DFT results

dissociative (e,2e) reaction of gas-phase SiHClBr leading to neutral SiHBr and the Cl⁺ ion
functional: r2SCAN-D4//ωB97X-D3(BJ)
remark: not checked against measurements
thermochemical threshold energy at 0 K: 16.68 eV

non-crystalline In-Zn oxide of metal composition In:Zn = 1:1, In atom (bonded to 5 O; 2.16 Å from the defect) at an O vacancy (charge 0; the missing O was bonded to 4 In; nearest metals In at 1.7 Å, In at 2.2 Å, In at 2.3 Å, In at 2.6 Å and Zn at 3.1 Å)
functional: r2SCAN meta-GGA
remark: such values missed their lab check, which had only other elements; a learned potential made the glass; includes a lasting rearrangement of the glass; the sign means little, as η is near 1
quadrupole coupling C_Q of ¹¹⁵In: -120 MHz
field-gradient asymmetry η: 0.94

Cd3In in Pm-3m
functional: TASK
remark: not checked against measurements; the lattice has imaginary phonons at 295 K in one or more functionals
product ρλ of resistivity and mean free path (constant mean free path): 8.59 ×10⁻¹⁶ Ω m²

slab model of the orthorhombic Pca21 HfO₂ (110) surface (free-standing, 8 cation layers), polar c axis, coverage of 1 NH₃ per 36 Å² on each face
functional: r2SCAN+rVV10
remark: not checked against measurements; sensitive to the arrangement of H
magnitude of the difference between its faces' vacuum levels: 0.01 eV
change in ionisation energy from the bare film (from the bulk band edge, mean of both faces): 0.09 eV

gaseous CF3CHO, name: trifluoroacetaldehyde
functional: binary-encounter-Bethe (BEB) theory on Hartree-Fock orbitals with an ωB97M-V threshold
remark: not checked against measurements
total electron-impact ionization cross section at 12 eV: 0.0284 Å²
total electron-impact ionization cross section at 15 eV: 0.217 Å²
total electron-impact ionization cross section at 20 eV: 0.763 Å²
total electron-impact ionization cross section at 30 eV: 2.79 Å²
total electron-impact ionization cross section at 50 eV: 5.35 Å²
total electron-impact ionization cross section at 70 eV: 6.50 Å²

gas-phase reaction Pt(PF3)4 → Pt(PF3)3 + PF3
functional: a collision-limit estimate on r2SCAN-D4//PBE0-D3(BJ) with Lindemann falloff
remark: not checked against measurements
log10 of an upper bound on the rate constant in s⁻¹ (300 °C, in 100 Pa of N2): 6.5

CH₂OH* → CHOH* + H* on the Sc/Si-terminated ScSi(010) surface (lattice constants c < a < b)
functional: rev-vdW-DF2
remark: not checked against measurements
reaction energy (each species adsorbed separately): 0.68 eV

NTa in P6̄m2, #187, randomly placed C atoms on N sites, c = 5.9/100 per lattice site, or 12% relative to N sites only
functional: GGA-PBEsol
density: 15.1 g/cm³
volume change from the perfect crystal with as many sites (uncertain by 0.5 points or more): 0.6 %